Ca2CuZn3 (R-3m) / GGA-PBEsol / lowest optical-branch frequency at the BZ center (negative for an imaginary mode) 103.8 cm-1 / phonon-induced electrical resistivity parallel to the basal plane at room temperature 14.48 μΩ·cm / c-axis ρe-ph at room temperature 17.31 μΩ·cm / λ 0.398 / electron mean free path at room temperature 7.842 nm
cadmium selenide (R3m) / DSH / calculated min. direct gap 1.721 eV; vs expt.: CdSe (P63mc): band gap 1.8 eV (295 K)
CuNiSi2Ti (I-4m2) / HSE / lowest optical-branch frequency at the BZ center (negative for an imaginary mode) 155.2 cm-1
As2B3InP2 (Amm2) / HSE / Voigt–Reuss–Hill shear modulus 70.86 GPa / Young's modulus E in the Hill approximation 175.2 GPa / polycrystalline Poisson's ratio ν (Hill average) 0.236 / Vickers hardness predicted by an empirical model 10.70 GPa / aggregate compressional wave velocity VP 6.641 km/s / transverse acoustic velocity vT in polycrystalline form 3.903 km/s